Relaxed structures from a DFT study of a Si dangling bond (backed by three Si) near the interface of Al2O3 on Si(001)

They can include metastable forms and reference structures, such as a clean host or a free molecule. Learned potentials proposed many of the starting structures, and made any amorphous part.

A reaction's end (Al54H7NO93Si104), relaxed in r2SCAN:
259
Lattice="10.8885 0 0 0 10.8885 0 0.0498 0.3116 31.9149" pbc="T T T"
O 4.063 7.104 0.081
Si 8.378 2.577 0.544
Si 0.258 5.305 0.497
Si 5.125 5.926 0.515
Si 6.017 10.442 0.484
Si 7.754 8.781 0.618
Si 10.706 0.429 0.685
Si 2.586 3.213 0.658
Si 3.065 8.265 0.683
Si 6.877 1.347 1.836
Si 9.591 4.173 1.848
Si 1.401 6.977 1.776
Si 6.829 6.986 1.812
Si 1.455 1.569 1.921
Si 9.503 9.701 1.883
Si 4.119 4.357 1.966
Si 4.325 9.691 1.978
Si 5.535 2.861 3.135
Si 8.236 5.61 3.133
Si 2.867 0.183 3.205
Si 0.061 8.328 3.153
Si 8.224 0.154 3.34
Si 0.037 2.874 3.297
Si 2.726 5.684 3.289
Si 5.567 8.286 3.346
Si 6.884 4.243 4.516
Si 9.584 6.978 4.54
Si 1.444 9.701 4.52
Si 4.178 1.562 4.579
Si 1.406 4.272 4.623
Si 4.13 6.984 4.647
Si 9.592 1.526 4.658
Si 6.899 9.661 4.691
Si 0.102 0.155 5.934
Si 2.8 2.906 5.946
Si 5.522 5.591 5.92
Si 5.516 0.188 5.969
Si 8.225 2.923 5.952
Si 0.049 5.644 5.952
Si 8.276 8.309 5.991
Si 2.779 8.373 5.952
Si 1.439 1.531 7.305
Si 6.883 1.555 7.326
Si 4.168 4.261 7.299
Si 9.587 4.279 7.317
Si 1.43 7.006 7.311
Si 6.875 6.951 7.311
Si 4.139 9.718 7.322
Si 9.642 9.702 7.31
Si 2.815 5.636 8.646
Si 2.784 0.181 8.685
Si 8.278 0.186 8.657
Si 0.069 2.902 8.657
Si 5.519 2.924 8.673
Si 8.237 5.624 8.691
Si 5.517 8.341 8.657
Si 0.095 8.37 8.684
Si 4.152 1.557 10.003
Si 1.444 4.276 9.992
Si 4.169 6.98 10.041
Si 9.603 7.024 10.013
Si 6.908 9.706 9.996
Si 9.606 1.555 10.058
Si 6.884 4.267 10.057
Si 1.431 9.721 10.076
Si 5.562 0.22 11.311
Si 0.083 5.659 11.325
Si 0.074 0.209 11.448
Si 2.797 2.914 11.355
Si 8.22 2.898 11.43
Si 5.563 5.652 11.424
Si 2.802 8.335 11.399
Si 8.251 8.362 11.399
Si 4.239 9.736 12.63
Si 4.2 4.226 12.703
Si 9.594 4.348 12.684
Si 1.421 6.96 12.747
Si 6.838 1.526 12.802
Si 1.458 1.598 12.777
Si 6.941 7.009 12.82
Si 9.554 9.743 12.796
Si 2.959 0.212 13.996
Si 0.044 3.049 14.05
Si 2.836 5.552 14.02
Si 0.035 8.34 14.085
Si 5.578 8.472 14.071
Si 8.154 0.183 14.22
Si 5.475 2.884 14.178
Si 8.304 5.613 14.197
Si 4.196 7.026 15.226
Si 1.535 9.745 15.216
Si 9.49 1.745 15.385
Si 1.505 4.245 15.458
Si 6.881 4.218 15.538
Si 4.08 1.566 15.6
Si 9.617 7.04 15.599
Si 6.777 9.741 15.713
Si 0.426 0.627 16.192
Si 5.713 5.926 16.609
Si 2.739 8.245 16.558
Si 2.074 2.28 16.733
Si 0.521 5.968 16.701
Si 7.971 8.123 16.99
Si 5.593 0.486 17.108
Si 8.019 2.729 17.051
O 1.587 7.177 17.06
O 6.888 6.913 17.257
H 9.947 9.902 17.284
O 7 1.41 17.536
H 0.651 3.05 17.57
N 10.526 10.669 17.621
H 4.92 5.385 17.73
O 3.601 8.794 17.803
H 9.888 0.347 18.199
O 2.608 1.799 18.212
O 0.287 5.384 18.207
H 0.36 10.228 18.3
O 8.547 8.754 18.373
O 8.482 3.278 18.493
O 5.254 0.352 18.779
Al 0.624 3.722 19.117
O 1.426 10.042 19.313
Al 7.02 0.83 19.435
Al 1.754 0.86 19.406
Al 3.78 8.209 19.419
O 8.791 0.564 19.625
O 2.217 4.549 19.615
O 5.476 7.564 19.559
O 0.4 1.996 19.721
Al 1.091 6.086 19.732
O 5.176 4.729 19.787
O 7.878 5.494 19.887
Al 6.201 6.045 20.034
O 2.258 7.463 19.968
Al 8.634 9.503 19.992
Al 7.782 3.672 20.169
O 10.699 7.269 20.207
O 6.624 2.294 20.297
Al 0.867 8.77 20.437
O 6.942 10.085 20.36
Al 3.703 4.368 20.538
O 10.781 4.794 20.472
Al 4.452 11.036 20.468
O 2.882 0.901 20.728
Al 9.894 1.478 20.688
Al 9.206 6.409 20.726
O 4.306 9.327 20.7
O 10.164 9.654 20.845
Al 6.041 8.609 20.98
O 8.13 7.987 21.087
O 9.134 3.01 21.238
O 4.069 3.006 21.63
O 6.088 6.595 21.766
O 5.312 0.697 21.902
Al 5.836 2.481 22.049
O 3.353 5.502 21.974
O 10.631 0.88 22.143
Al 2.663 1.99 22.092
O 6.939 4.003 22.054
O 1.423 3.293 22.186
Al 10.517 4.293 22.173
O 1.374 9.212 22.165
O 9.062 5.563 22.31
Al 10.596 9.984 22.578
Al 4.637 6.42 22.726
O 6.228 9.085 22.745
O 7.39 1.627 22.942
Al 8.213 8.36 22.877
Al 6.701 10.89 22.891
Al 8.334 3.077 23.023
Al 2.158 4.68 22.985
O 0.701 5.616 23.038
Al 7.228 5.51 23.105
O 9.997 8.263 23.217
O 8.375 10.148 23.23
O 3.982 7.907 23.291
O 2.068 1.065 23.447
Al 2.445 8.737 23.435
O 10.079 3.095 23.562
Al 0.287 1.646 23.738
O 5.277 2.683 23.945
O 5.454 5.502 23.956
Al 10.903 6.96 23.98
O 7.634 7.091 23.964
Al 5.003 9.153 24.257
O 10.68 10.781 24.331
O 2.943 4.024 24.393
O 7.915 4.285 24.352
O 5.788 10.792 24.507
O 1.474 7.823 24.608
O 3.251 9.833 24.608
Al 4.711 4.145 24.687
Al 9.053 10.431 24.862
Al 2.221 0.429 25.149
Al 5.113 1.388 25.087
O 10.241 6.116 25.371
O 1.006 1.964 25.497
Al 8.854 5.023 25.606
Al 7.363 7.626 25.645
O 3.489 1.571 25.747
O 5.684 8.254 25.654
O 8.5 8.999 25.718
Al 2.291 3.139 25.903
O 8.532 0.575 26.201
Al 1.958 8.36 26.262
O 1.486 10.152 26.438
O 4.447 4.299 26.467
O 1.837 4.906 26.504
O 7.704 6.063 26.456
O 5.891 2.005 26.563
O 9.857 4.192 26.829
O 3.446 7.405 26.78
Al 0.266 5.687 26.927
Al 3.369 5.665 27.077
Al 7.348 1.342 27.201
O 0.763 7.463 27.214
Al 5.17 8.079 27.431
Al 8.203 9.71 27.388
Al 4.704 2.822 27.664
O 7.221 8.253 27.715
Al 0.407 10.843 27.707
O 2.708 2.891 27.777
O 9.935 9.69 27.935
Al 9.668 2.944 28.011
O 7.957 2.615 28.198
O 5.627 6.496 28.249
Al 7.596 6.553 28.182
O 7.034 10.853 28.228
O 10.592 1.476 28.354
O 4.66 9.393 28.39
O 9.414 6.853 28.543
Al 10.614 8.102 28.506
O 0.515 5.181 28.689
O 4.41 1.317 28.759
O 5.578 3.74 28.948
O 3.296 5.255 28.865
O 1.779 10.913 28.915
Al 2.684 1.512 28.961
Al 1.897 4.163 28.975
Al 5.433 10.724 29.125
O 7.943 5.187 29.297
Al 4.987 5.365 29.418
Al 7.258 3.604 29.535
Al 9.797 5.374 29.622
O 9.906 3.486 29.694
O 1.632 2.638 29.939
O 0.551 8.552 29.898
Al 10.827 2.029 30.19
Al 1.393 9.918 30.365
O 5.704 10.926 30.833
O 0.382 0.39 31.034
O 5.535 5.538 31.024
H 8.23 8.727 31.146
O 7.533 3.14 31.155
O 10.294 6.012 31.15
H 3.471 2.92 31.495
O 2.651 9.616 31.456
O 9.789 1.968 31.88
O 1.536 4.585 31.89

A reaction's end (Al54H7NO93Si104), relaxed in r2SCAN:
259
Lattice="10.8885 0 0 0 10.8885 0 0.0498 0.3116 31.9149" pbc="T T T"
O 1.443 4.242 0.027
O 4.035 7.096 0.097
Si 8.363 2.577 0.537
Si 0.229 5.291 0.513
Si 5.105 5.923 0.521
Si 6.006 10.427 0.484
Si 7.738 8.763 0.625
Si 10.691 0.442 0.673
Si 2.56 3.189 0.674
Si 3.043 8.255 0.711
Si 6.863 1.337 1.829
Si 1.378 6.961 1.789
Si 6.806 6.975 1.824
Si 1.432 1.552 1.94
Si 9.559 4.165 1.861
Si 9.492 9.697 1.87
Si 4.102 4.34 1.964
Si 4.315 9.68 1.991
Si 5.514 2.843 3.133
Si 8.206 5.595 3.146
Si 2.844 0.161 3.215
Si 0.035 8.317 3.155
Si 8.206 0.139 3.333
Si 0.008 2.859 3.304
Si 2.706 5.662 3.291
Si 5.548 8.272 3.359
Si 6.856 4.222 4.523
Si 9.559 6.963 4.544
Si 1.42 9.68 4.528
Si 4.156 1.544 4.581
Si 1.382 4.253 4.624
Si 9.567 1.505 4.662
Si 4.106 6.962 4.651
Si 6.883 9.647 4.693
Si 0.075 0.132 5.939
Si 2.772 2.884 5.946
Si 5.494 5.568 5.926
Si 5.492 0.167 5.97
Si 8.195 2.898 5.955
Si 0.023 5.621 5.953
Si 2.752 8.346 5.956
Si 8.251 8.29 5.996
Si 1.414 1.507 7.306
Si 6.854 1.529 7.33
Si 4.136 4.236 7.301
Si 9.56 4.253 7.316
Si 6.849 6.928 7.313
Si 1.403 6.978 7.316
Si 4.114 9.692 7.32
Si 9.616 9.677 7.317
Si 2.757 0.151 8.682
Si 8.246 0.157 8.661
Si 0.036 2.871 8.658
Si 5.484 2.895 8.672
Si 2.784 5.606 8.653
Si 8.211 5.597 8.689
Si 0.065 8.337 8.688
Si 5.488 8.315 8.659
Si 4.122 1.523 10.003
Si 1.405 4.245 9.993
Si 6.853 4.238 10.046
Si 4.142 6.951 10.043
Si 9.575 6.99 10.019
Si 6.878 9.678 10.002
Si 9.577 1.518 10.063
Si 1.402 9.689 10.073
Si 5.532 0.191 11.319
Si 2.748 2.869 11.345
Si 0.049 5.622 11.338
Si 8.182 2.868 11.419
Si 5.543 5.622 11.42
Si 2.77 8.305 11.397
Si 8.221 8.329 11.401
Si 0.035 0.155 11.453
Si 4.209 9.698 12.631
Si 4.16 4.187 12.664
Si 9.545 4.307 12.686
Si 6.824 1.493 12.803
Si 1.412 1.551 12.774
Si 1.387 6.938 12.75
Si 6.921 6.976 12.826
Si 9.524 9.686 12.819
Si 2.894 0.146 13.993
Si 10.85 2.971 14.04
Si 2.827 5.53 13.984
Si 5.444 2.874 14.14
Si 10.882 8.277 14.13
Si 5.551 8.433 14.068
Si 8.135 0.145 14.231
Si 8.284 5.588 14.217
Si 4.174 6.983 15.217
Si 1.478 9.697 15.254
Si 1.446 4.227 15.359
Si 4.108 1.484 15.546
Si 9.454 1.673 15.454
Si 6.798 4.229 15.509
Si 9.611 6.959 15.683
Si 6.767 9.688 15.703
Si 0.465 0.622 16.267
Si 2.155 2.299 16.531
Si 2.727 8.192 16.547
Si 5.69 5.947 16.652
Si 0.566 5.869 16.762
Si 7.876 2.739 17.003
Si 7.99 8.126 17.027
Si 5.574 0.413 17.092
O 1.581 7.128 17.088
O 6.859 6.938 17.309
O 6.959 1.361 17.497
H 10.695 2.874 17.53
O 3.656 8.748 17.729
H 4.893 5.403 17.767
H 10.154 3.152 17.971
H 0.136 10.014 18.021
N 0.173 11.027 17.965
O 2.102 2.292 18.192
O 0.56 5.138 18.222
H 10.161 0.476 18.317
O 8.181 3.381 18.439
O 8.578 8.8 18.378
O 5.184 0.377 18.728
Al 1.572 0.694 19.283
Al 1.093 3.548 19.271
Al 7.035 0.896 19.403
Al 3.509 8.522 19.459
O 1.903 9.801 19.454
O 8.812 0.646 19.616
O 2.525 4.574 19.646
O 5.362 7.681 19.629
O 5.487 4.701 19.837
O 7.906 5.659 19.846
Al 1.187 5.994 19.776
O 0.445 1.99 19.905
Al 6.238 6.236 20.003
Al 8.677 9.625 19.964
Al 7.527 3.821 20.142
O 10.713 7.183 20.143
O 2.277 7.383 20.062
O 6.552 2.282 20.321
O 6.937 10.177 20.293
Al 4.453 0.283 20.435
O 2.895 1.083 20.471
O 0.251 4.636 20.54
Al 0.914 8.675 20.459
Al 3.959 4.418 20.586
Al 9.831 1.621 20.719
Al 9.118 6.636 20.703
O 4.282 9.485 20.748
O 10.286 9.695 20.747
Al 5.961 8.78 20.946
O 9.026 3.151 21.144
O 8.154 8.148 21.079
O 4.151 3.024 21.642
O 6.149 6.616 21.786
O 5.256 0.735 21.958
Al 2.791 1.926 22.022
O 3.449 5.489 22.007
Al 5.856 2.49 22.104
O 6.91 4.055 22.062
Al 10.434 4.479 22.125
O 10.498 0.93 22.189
O 9.073 5.698 22.228
O 1.387 9.161 22.17
O 1.529 3.15 22.388
Al 10.667 10.018 22.561
Al 4.689 6.472 22.739
O 6.253 9.147 22.725
O 7.39 1.677 22.925
Al 8.193 8.449 22.889
Al 6.7 10.939 22.949
Al 8.33 3.141 22.958
Al 2.196 4.674 22.976
O 0.74 5.643 23.008
Al 7.222 5.582 23.093
O 9.995 8.288 23.154
O 2.131 0.917 23.29
O 4.013 7.96 23.269
O 8.385 10.213 23.297
O 10.078 3.242 23.424
Al 2.449 8.726 23.45
Al 0.459 1.92 23.481
Al 10.911 6.994 23.946
O 5.29 2.721 23.986
O 5.495 5.572 23.992
O 7.66 7.151 23.964
O 7.946 4.351 24.306
Al 4.987 9.183 24.282
O 10.856 10.66 24.326
O 2.991 4.142 24.437
O 5.744 10.821 24.519
O 1.482 7.803 24.609
Al 4.759 4.206 24.712
O 3.199 9.773 24.698
Al 9.201 10.436 24.877
Al 2.05 0.401 25.04
Al 5.027 1.401 25.089
O 0.993 2.073 25.269
O 10.264 6.137 25.344
Al 8.871 5.056 25.586
O 3.385 1.544 25.655
Al 7.399 7.67 25.651
O 5.711 8.288 25.651
O 8.573 9.015 25.735
Al 2.311 3.129 25.839
O 8.583 0.593 26.187
Al 1.989 8.416 26.237
O 7.727 6.091 26.448
O 4.506 4.332 26.49
O 1.454 10.192 26.475
O 5.843 1.978 26.565
O 1.851 4.885 26.579
O 9.869 4.212 26.804
O 3.468 7.425 26.768
Al 0.279 5.725 26.912
Al 7.347 1.347 27.148
Al 3.404 5.688 27.065
O 0.785 7.497 27.203
Al 5.188 8.102 27.425
Al 8.23 9.73 27.388
O 2.741 2.864 27.718
Al 4.727 2.852 27.686
O 7.234 8.276 27.698
Al 0.413 10.836 27.764
Al 9.664 2.955 27.975
O 9.936 9.707 27.991
O 7.95 2.632 28.147
Al 7.606 6.575 28.175
O 7.049 10.876 28.207
O 10.619 1.505 28.325
O 5.645 6.522 28.256
O 4.674 9.414 28.386
Al 10.638 8.111 28.511
O 9.419 6.883 28.552
O 0.499 5.213 28.681
O 4.428 1.343 28.784
Al 1.899 4.183 28.83
O 3.317 5.258 28.845
Al 2.7 1.53 28.949
O 1.799 10.93 28.949
O 5.601 3.759 28.961
Al 5.451 10.744 29.115
O 7.95 5.203 29.286
Al 5 5.381 29.417
Al 7.287 3.611 29.516
Al 9.798 5.39 29.613
O 9.883 3.493 29.668
O 1.637 2.692 29.874
O 0.579 8.561 29.905
Al 10.847 2.068 30.167
Al 1.403 9.933 30.386
O 5.712 10.911 30.832
O 0.385 0.423 31.025
O 5.53 5.554 31.029
O 7.528 3.143 31.143
O 10.277 6.002 31.16
H 8.207 8.7 31.154
H 3.424 2.879 31.507
O 2.63 9.631 31.509
O 9.785 1.988 31.878

A reaction's end (Al54H7NO93Si104), relaxed in HSE06:
259
Lattice="10.8885 0 0 0 10.8885 0 0.0498 0.3116 31.9149" pbc="T T T"
O 1.433 4.236 0.075
O 4.024 7.093 0.123
Si 0.227 5.295 0.539
Si 5.101 5.927 0.534
Si 6.003 10.431 0.503
Si 8.371 2.585 0.552
Si 10.695 0.46 0.682
Si 2.55 3.188 0.717
Si 3.03 8.251 0.723
Si 7.733 8.771 0.659
Si 6.869 1.34 1.842
Si 1.377 6.96 1.817
Si 6.797 6.979 1.847
Si 9.556 4.17 1.885
Si 9.495 9.709 1.887
Si 1.423 1.555 1.979
Si 4.107 4.343 1.983
Si 4.305 9.681 1.999
Si 2.842 0.159 3.238
Si 5.518 2.842 3.151
Si 8.199 5.598 3.167
Si 0.033 8.322 3.175
Si 8.209 0.144 3.35
Si 10.889 2.865 3.332
Si 2.71 5.662 3.312
Si 5.538 8.276 3.374
Si 6.857 4.22 4.545
Si 4.16 1.543 4.598
Si 1.385 4.254 4.644
Si 9.558 6.965 4.561
Si 1.421 9.677 4.551
Si 9.565 1.507 4.687
Si 4.107 6.963 4.673
Si 6.883 9.648 4.704
Si 5.495 5.566 5.944
Si 0.078 0.132 5.959
Si 5.495 0.165 5.985
Si 2.776 2.882 5.962
Si 8.195 2.898 5.98
Si 0.025 5.622 5.969
Si 2.752 8.342 5.978
Si 8.248 8.29 6.01
Si 1.421 1.505 7.325
Si 6.857 1.524 7.35
Si 4.139 4.232 7.319
Si 9.566 4.251 7.334
Si 6.851 6.924 7.328
Si 1.406 6.971 7.335
Si 4.12 9.689 7.337
Si 9.616 9.673 7.332
Si 2.765 0.148 8.7
Si 8.25 0.152 8.679
Si 0.044 2.868 8.675
Si 5.486 2.889 8.689
Si 2.788 5.598 8.673
Si 8.215 5.593 8.704
Si 0.066 8.331 8.7
Si 5.492 8.309 8.675
Si 4.135 1.514 10.026
Si 1.416 4.234 10.018
Si 9.579 6.985 10.034
Si 6.885 9.666 10.018
Si 9.587 1.511 10.076
Si 6.859 4.229 10.058
Si 4.146 6.945 10.058
Si 1.405 9.683 10.079
Si 5.546 0.177 11.339
Si 0.055 5.617 11.35
Si 2.757 2.85 11.372
Si 8.193 2.859 11.428
Si 5.551 5.616 11.429
Si 2.769 8.302 11.404
Si 8.23 8.322 11.419
Si 0.045 0.144 11.464
Si 4.203 9.694 12.642
Si 4.174 4.179 12.674
Si 9.552 4.298 12.692
Si 1.426 1.516 12.799
Si 6.853 1.473 12.82
Si 1.374 6.951 12.76
Si 6.937 6.959 12.835
Si 9.537 9.681 12.836
Si 10.853 2.939 14.031
Si 2.822 5.535 13.963
Si 2.882 10.984 14.044
Si 5.473 2.856 14.134
Si 5.552 8.422 14.053
Si 8.311 5.583 14.23
Si 10.875 8.282 14.168
Si 8.171 11.025 14.272
Si 4.187 6.96 15.197
Si 1.444 4.213 15.314
Si 1.464 9.664 15.353
Si 4.133 1.482 15.534
Si 9.522 1.659 15.514
Si 6.858 4.176 15.495
Si 9.593 6.978 15.726
Si 6.753 9.671 15.694
Si 0.575 0.69 16.318
Si 2.218 2.359 16.531
Si 5.645 5.824 16.597
Si 2.73 8.11 16.562
Si 0.548 5.807 16.733
Si 7.964 2.726 17.032
Si 5.614 0.434 17.076
O 1.707 6.922 17.092
Si 7.846 8.053 17.052
O 6.757 6.838 17.303
O 6.984 1.379 17.496
N 10.752 8.914 17.507
H 10.011 9.599 17.548
H 4.813 5.245 17.67
H 0.319 0.499 17.782
O 3.583 8.716 17.783
H 0.653 9.347 17.991
H 10.439 8.157 18.102
O 2.189 2.41 18.2
O 0.443 5.068 18.197
O 8.274 3.351 18.464
O 8.246 8.731 18.468
O 5.232 0.359 18.723
Al 1.063 3.652 19.234
Al 1.64 0.908 19.269
Al 7.02 0.898 19.408
Al 3.716 8.298 19.448
O 1.553 10.079 19.363
O 8.775 0.588 19.592
O 2.495 4.693 19.615
O 5.41 7.64 19.63
O 0.349 2.074 19.673
O 5.409 4.73 19.808
Al 1.159 6.058 19.755
O 7.918 5.625 19.865
Al 6.257 6.18 20.03
O 2.225 7.506 19.996
Al 8.591 9.623 19.986
Al 7.626 3.784 20.136
O 10.679 7.215 20.096
O 6.565 2.306 20.307
Al 4.454 0.235 20.411
Al 0.868 8.803 20.405
O 6.89 10.218 20.432
O 2.932 1.121 20.475
Al 9.832 1.6 20.608
Al 3.909 4.454 20.581
O 0.265 4.69 20.566
Al 9.115 6.631 20.721
O 4.266 9.431 20.698
O 10.157 9.623 20.803
Al 5.991 8.726 21.001
O 9.06 3.125 21.142
O 8.075 8.111 21.113
O 4.145 3.076 21.65
O 6.11 6.623 21.79
O 5.193 0.761 21.942
O 10.613 0.931 22.024
O 6.935 4.064 22.047
O 3.409 5.523 22.008
Al 2.839 1.921 22.058
Al 5.852 2.516 22.07
Al 10.45 4.443 22.144
O 1.361 9.214 22.14
O 9.09 5.688 22.239
O 1.541 3.124 22.375
Al 10.617 10.045 22.525
Al 4.661 6.478 22.761
O 6.204 9.137 22.761
O 7.366 1.674 22.89
Al 8.332 3.122 22.949
Al 8.205 8.443 22.91
Al 6.664 10.935 22.877
Al 2.186 4.652 22.974
O 0.729 5.612 23.052
Al 7.225 5.574 23.101
O 9.994 8.304 23.191
O 8.354 10.22 23.237
O 2.176 0.894 23.313
O 3.982 7.974 23.266
O 10.078 3.167 23.42
Al 2.429 8.776 23.423
Al 0.438 1.808 23.49
O 5.31 2.746 23.975
O 5.493 5.573 23.987
Al 10.912 6.994 23.952
O 7.654 7.145 23.968
O 10.732 10.841 24.237
O 7.968 4.348 24.3
Al 4.986 9.191 24.283
O 2.997 4.152 24.436
O 5.745 10.838 24.491
O 1.471 7.844 24.583
Al 4.759 4.212 24.71
O 3.208 9.771 24.719
Al 9.12 10.497 24.832
Al 2.157 0.455 25.075
Al 5.095 1.431 25.085
O 1.059 2.062 25.277
O 10.268 6.151 25.358
Al 8.878 5.065 25.587
O 3.461 1.581 25.674
Al 7.396 7.684 25.656
O 5.707 8.297 25.651
O 8.543 9.056 25.684
Al 2.338 3.154 25.844
O 8.544 0.606 26.19
Al 2.002 8.444 26.205
O 7.732 6.1 26.442
O 1.445 10.231 26.432
O 4.506 4.351 26.485
O 5.88 2.018 26.57
O 1.858 4.896 26.592
O 9.873 4.225 26.81
O 3.471 7.441 26.762
Al 0.282 5.748 26.921
Al 3.409 5.708 27.064
Al 7.356 1.373 27.191
O 0.802 7.524 27.183
Al 8.23 9.764 27.348
Al 5.192 8.116 27.422
O 2.765 2.881 27.716
Al 4.74 2.871 27.685
O 7.261 8.289 27.663
Al 0.418 10.866 27.744
O 9.94 9.731 27.934
Al 9.676 2.986 27.998
O 7.968 2.651 28.183
Al 7.626 6.591 28.166
O 7.058 10.887 28.223
O 10.624 1.527 28.33
O 5.665 6.549 28.262
O 4.699 9.427 28.39
O 9.442 6.895 28.534
Al 10.64 8.144 28.474
O 0.515 5.235 28.68
O 4.443 1.358 28.787
Al 1.914 4.203 28.808
O 3.332 5.278 28.837
Al 2.715 1.552 28.947
O 1.806 10.955 28.934
O 5.616 3.784 28.959
Al 5.464 10.754 29.132
O 7.972 5.23 29.29
Al 5.012 5.406 29.416
Al 7.298 3.645 29.537
Al 9.822 5.417 29.622
O 9.909 3.519 29.682
O 1.656 2.718 29.861
O 0.554 8.621 29.868
Al 10.87 2.091 30.173
Al 1.405 9.96 30.379
O 5.715 10.915 30.849
O 0.413 0.459 31.037
O 5.523 5.573 31.034
O 7.543 3.176 31.161
O 10.3 6.013 31.173
H 8.205 8.703 31.193
H 3.392 2.863 31.545
O 2.607 9.608 31.51
O 9.791 2 31.886
